Simulation summary

crystal, symmetry, case, functional, remark, result
4H-CSi, -, "O_{i}, global-minimum configuration found for each charge state", DD-r2SCAN, not checked against measurements, "relaxation volume (charge 0) 9.8 Å³; slope of the formation energy with tensile biaxial strain in the (001) plane (charge 0) -51 meV/%; slope of the formation energy with tensile strain under uniaxial stress along [100] (charge 0, minimum over orientations) -36 meV/%; slope of the formation energy with tensile strain under uniaxial stress along [100] (charge 0, maximum over orientations) 10 meV/%"
the gas-phase ion-pair formation e⁻ + ZnMeEt → ZnMe⁻ + C2H5⁺ + e⁻, -, -, PBE0-D3(BJ)//ωB97X-D3(BJ), not checked against measurements, thermochemical threshold energy at 0 K 10.15 eV
Mo(C2H5)F(a) → Mo(C2H5)(a) + F(a) on the Mo(110) facet, -, -, RPBE//rev-vdW-DF2, -, activation barrier from the adsorbed reactant 0.69 eV
amorphous MoO3 with 4.1 OH per nm² (a model of molybdenum's native oxide) versus amorphous SiO2 with 4.1 OH per nm², -, "initial uptake of MoCl5 after the inhibitor 3-hexyne (100 Pa; a layer with a one-molecule gap in each cell wherever it stays), precursor at 10 Pa", transition-state theory on r2SCAN+rVV10 (no better than guessing on published processes), "this method missed its lab check on sticking probabilities; first steps on ideal surfaces, not a film's selectivity; one patch of a glass that a learned potential made; the slab has a lower form; this approach missed its lab check on selectivity; uptake on SiO2 may be too low; uptake on oxidised Mo is rough", log10 of the uptake rate on oxidised Mo over that on SiO2 (250 °C) 0.0; log10 of the uptake rate on oxidised Mo over that on SiO2 (400 °C) 0.1
zinc blende Si0.5Ge0.5, -, "Pd_{Si}, ordered alloy, lowest-energy configuration for each charge state", DD-r2SCAN, the spin is unsure; not checked against measurements, "lowest principal value of the elastic dipole (positive if it expands the crystal) (charge -1, Fermi level at the valence band top) -6.3 eV; middle principal value of the elastic dipole (positive if it expands the crystal) (charge -1, Fermi level at the valence band top) -0.9 eV; highest principal value of the elastic dipole (positive if it expands the crystal) (charge -1, Fermi level at the valence band top) 8.9 eV"
substitutional O on one Si site 2.5 Å below the Si-terminated (112) surface of tetragonal MoSi2, -, -, RPBE on rescaled rev-vdW-DF2 geometries, "the same calculation in rev-vdW-DF2 missed its lab check on pure metals; metastable, as a structure with a displaced host atom lies over 1 eV lower", "substitution energy (O taken from gaseous H2O minus H2, Si returned to solid Si) 3.53 eV; segregation energy (from the like site 4.4 Å deep, negative if this site is favored) -0.34 eV"
N4Si3, "P63/m, hexagonal", "β-Si3N4 type, under purely uniaxial compressive stress along [2-1-10]", r2SCAN meta-GGA, the structure may change to another form before the highest stress, true compressive stress (at 14.5% compressive strain) 37.5 GPa; true compressive stress (at 14.8% compressive strain) 37.6 GPa; true compressive stress (at 15% compressive strain) 37.8 GPa; true compressive stress (at 15.2% compressive strain) 38.6 GPa; true compressive stress (at 15.5% compressive strain) 39.1 GPa; true compressive stress (at 15.8% compressive strain) 39.9 GPa
amorphous indium gallium zinc oxide with an atomic ratio of In:Ga:Zn = 4:1:1, -, "In atom (neighbours O at 2.12, 2.12, 2.15, 2.30, 2.33 and 2.42 Å; nearest metal In at 3.18 Å; 2.7 Å from the defect) at interstitial H (charge +1; as a hydroxyl; nearest metals In at 2.6 Å, Zn at 2.6 Å, In at 2.7 Å, In at 2.8 Å and Ga at 3.2 Å)", r2SCAN ΔSCF, "not checked against measurements; a learned potential made the glass; without the cell's charged background, about 0.2 eV higher per unit of positive charge", core-level In 3d binding-energy shift (relative to its element's mean in the defect-free film) 0.53 eV
BaZrO3 (perovskite), -, "film orientation: (110), biaxial strain: 0%, SG: P-1, axes: pseudocubic, a ≤ b", DFT (PBEsol), not checked against measurements; its symmetry isn't settled, lattice constant a 4.170 Å; lattice constant b 4.189 Å; lattice constant c 4.178 Å; volume per formula unit 72.98 Å³; mean bond angle at the anions that join octahedra 172.7 degrees
isolated neutral Se–Hf diatomic system, -, "most stable electronic state found, E = 0 for the dissociated atoms", scalar-relativistic Hartree-Fock, not checked against measurements, interaction energy (0.8 Å apart) 497.8 eV; interaction energy (0.9 Å apart) 308.4 eV
H-covered 2×2 GaP(001) surface, -, "reaction Zn(CH3)2(g) + H* → ZnCH3* + CH4(g) (exchange with a surface group; the molecule's C atom bonds to the surface group's H atom, and the rest of the molecule stays on the surface) at a surface P atom, 1 H atom per dimer, A_cell = 1.18 nm²", rev-vdW-DF2//r2SCAN+rVV10, not checked against measurements, "adsorption energy before reaction (negative if bound) -0.38 eV; reaction energy (from the separated reactants to the separated products) -1.09 eV; reaction energy (from the separated reactants to the adsorbed products, before desorption) -1.22 eV; desorption energy of the gaseous product 0.13 eV"
Cu(100) with 3.9 F per nm² on its terrace, -, "etch step *CuF + *F → CuF2(g) (the Cu is an adatom, and takes F from the terrace), 1.01 nm² cell", r2SCAN+rVV10, not checked against measurements, "reaction energy (to the adsorbed products, before desorption) -0.18 eV"